Compound & Symmetry & System & Theory & Remark & ΔE_sub [eV] \\
\hline
NbRuNiAl & I-4m2, tetragonal & substitutional Ir on the Ru site, 1 in 8 & PBEsol & - & -0.43 \\
Pt3Cu2Al10 & I4/mmm, tetragonal & substitutional Co on the Cu site, 1 in 4 & HSE06 & - & 0.18 \\
CoAsS & P213, cubic & substitutional Sb on the As site, 1 in 8 & r2SCAN & - & 0.63 \\
ordered Ba2.5Sr0.5Mg2 & P4/mmm, tetragonal & substitutional Y on the Ba site (4-fold site), 1 in 20 & r2SCAN+D3(BJ) & - & 0.59 \\
CaGeO3 wollastonite & P-1, triclinic & substitutional Te on the Ge site (site 2 of 3), 1 in 6 & HSE06 & - & 3.17 \\
In3AlAs2Sb2 & Cm & Ge substituting for Sb (site 1 of 4), 1 in 8 & r2SCAN & - & 0.88 \\
Ag12Ga3Sn & P4/mmm, tetragonal & substitutional Pb on the Ga site (site 2 of 2), 1 in 6 & MS0 & doubtful: it includes the strain energy of another functional's geometry & 0.66 \\
CaCo2BP & I4mm, tetragonal & substitutional Pd on the Co site, 1 in 10 & r2SCAN+rVV10 & - & 0.56 \\
Mg2Ga & P31c, trigonal & substitutional Cd on the Ga site (site 1 of 2), 1 in 18 & HSE06 & - & 0.45 \\
AuCuInSn3 & P3m1, trigonal & substitutional Bi on the Sn site (site 4 of 6), 1 in 18 & LDA & doubtful: it includes the strain energy of another functional's geometry & 0.29 \\
SrScPt2In & I-4m2, tetragonal & substitutional Mg on the In site, 1 in 5 & BLYP & doubtful: it includes the strain energy of another functional's geometry & -0.56 \\
Ti4CO5 & P-1, triclinic & substitutional Mn on the Ti site (next to 1 C and 5 O), 1 in 12 & PBEsol & - & 3.71 \\
VNi & Pnma, orthorhombic & substitutional Ta on the vanadium site (10-fold site), 1 in 16 & PET-MAD-S 1.6 (machine-learned potential) & - & -0.06 \\
Sr3Cu2O5 & Immm, orthorhombic & substitutional N on the O site (site 2 of 3), 1 in 25 & PBEsol & - & 4.56 \\
Au2Cu13 & P-1, triclinic & substitutional Hg on the Au site, 1 in 4 & r2SCAN & - & 0.68 \\
ordered Mg0.4Cd0.6S & R3m, rhombohedral & substitutional Ag on the Mg site (site 1 of 2), 1 in 8 & MACE-MPA-0 (machine-learned potential) & - & 2.91 \\